CuSbP2Se6 monolayer isostructural with monolayer CuInP2S6, uniform polarization reversal at fixed lattice, starting with the dipole pointing up, s is the path length over all atoms by r²SCAN+rVV10 (remark: not checked against measurements) -> mobile cation height relative to the layer center, up positive, at s = 0.28 Å 1.04 angstrom, mobile cation height relative to the layer center, up positive, at s = 0.63 Å 0.81 angstrom, mobile cation height relative to the layer center, up positive, at s = 1.06 Å 0.52 angstrom, mobile cation height relative to the layer center, up positive, at s = 1.36 Å 0.39 angstrom, mobile cation height relative to the layer center, up positive, at s = 1.83 Å 0.16 angstrom, mobile cation height relative to the layer center, up positive, at s = 2.21 Å 0.00 angstrom